DFT results

Formula  Symmetry  Method  Hg-site bond length averaged over the 6 nearest neighbours [Å]
PbHg5Se6  C2/m  DFT-PBEsol  2.858